According to r2SCAN meta-GGA, the lanthanum palladium sulfide LaPd$_{4}$S$_{2}$ (space group P4$_{2}$/mnm, tetragonal) has an ε$_{2}$ at 0.5 eV excluding the intraband (Drude) term of 14, an ε$_{2}$ at 0.75 eV excluding the intraband (Drude) term of 10, an ε$_{2}$ at 1 eV excluding the intraband (Drude) term of 9.2, an ε$_{2}$ at 1.25 eV excluding the intraband (Drude) term of 13, an ε$_{2}$ at 1.5 eV excluding the intraband (Drude) term of 21 and an ε$_{2}$ at 2 eV excluding the intraband (Drude) term of 20.
At the HSE06 hybrid DFT level, Cl$_{4}$HNi (space group P$\bar{1}$, triclinic) shows a calculated minimum vertical gap between the valence and conduction bands of 3.00 eV.
At the r²SCAN+rVV10 level, Ba6As3N (space group R-3) shows an E above hull of 90 meV/atom, a cohesive energy (E$_{coh}$) of 3.85 eV/atom and a D$_{calc}$ of 4.65 g cm⁻³.
At the r²SCAN shifted to the HSE06 gap level, PbYCuSe2S (space group Cmcm) shows an a-axis refractive index at 589 nm of 3.42, a real part of the refractive index for E ∥ b at 589 nm of 3.30 and a refractive index at 589 nm for light polarized along c of 3.34.
According to r2SCAN meta-GGA, C$_{2}$SnTeZr$_{4}$ (space group P$\bar{6}$m2, hexagonal) has a Fermi-level DOS projected onto Zr 4d orbitals (per eV per Zr atom) of 0.48, a Fermi-level DOS projected onto Sn 5s orbitals (per eV per Sn atom) of 0.036, a Fermi-level DOS projected onto Sn 5p orbitals (per eV per Sn atom) of 0.35, a Fermi-level DOS projected onto C 2p orbitals (per eV per C atom) of 0.061, a Fermi-level DOS projected onto Te 5s orbitals (per eV per Te atom) of 0.015 and a Fermi-level DOS projected onto Te 5p orbitals (per eV per Te atom) of 0.060.
According to r²SCAN with spin–orbit coupling, calcium metaborate-I has a valence-band spin splitting Δ$_{v}$ of 0.00 meV, a VB spin-splitting coefficient α of 0.00 eV Å, a SOC-induced conduction-band spin splitting of 0.00 meV and a linear spin-splitting coefficient of the conduction band of 0.00 eV Å.
According to HSE06 hybrid DFT, C$_{14}$H$_{10}$ClNO$_{2}$ (space group Cc, monoclinic) has a calculated band gap of 3.84 eV.
According to r2SCAN meta-GGA, MgRh6Zn (space group C2/m) has a cell volume per atom of 13.9 A^3/atom.